DFT results

IrRh2Li3O6 in #12 | r2SCAN | mean electron effective mass 1.80 electron masses
SrGeV2O8 in #12 | r2SCAN | mean electron effective mass 3.30 electron masses
Cr5KO8 in #12 | r2SCAN+U | mean electron effective mass 4.60 electron masses
CdNa4Si2Se6 in #5 | r2SCAN | mean electron effective mass 0.88 electron masses
Au2B2SeS3 in #5 | r2SCAN | mean electron effective mass 0.31 electron masses
sodium perchlorate in #62 | r2SCAN | mean electron effective mass 0.61 electron masses
Mn3K4F12 in #141 | r2SCAN+U | mean electron effective mass 12.00 electron masses
WIn2O6 in #136 | r2SCAN | mean electron effective mass 0.65 electron masses
TbLiCs2Cl6 in #225 | r2SCAN+rVV10 | mean electron effective mass 1.50 electron masses
Ag2TeO5 in #9 | r2SCAN | mean electron effective mass 2.90 electron masses
Cs2Li2CeO4 in C2/m | r2SCAN | mean electron effective mass 31.00 electron masses
defect chalcopyrite zinc gallium sulfide | r2SCAN | mean electron effective mass 0.26 electron masses
KHoC2O6 in #15 | r2SCAN | mean electron effective mass 1.30 electron masses
Ca8SrSb6 in #148 | r2SCAN+rVV10 | mean electron effective mass 0.73 electron masses
AcTl2CsCl6 in #146 | r2SCAN+rVV10 | mean electron effective mass 1.30 electron masses
Mo4GaLi2Cs3O16 in #122 | r2SCAN | mean electron effective mass 4.00 electron masses
SnBaO2 in #14 | r2SCAN | mean electron effective mass 0.70 electron masses
Sc7PtCl12 in #148 | r2SCAN | mean electron effective mass 4.70 electron masses
ScKCs2At6 in #225 | r2SCAN+rVV10 | mean electron effective mass 2.60 electron masses
CuBaF5 in #71 | r2SCAN | mean electron effective mass 4.90 electron masses
La2Nb3O8S2 in Pnnm | r2SCAN | mean electron effective mass 1.40 electron masses
Ta4Mn11O21 in #165 | r2SCAN+U | mean electron effective mass 1.20 electron masses
Ga2SrP2 in #10 | r2SCAN | mean electron effective mass 0.34 electron masses
Sr3Se2I2 in #12 | r2SCAN+rVV10 | mean electron effective mass 0.53 electron masses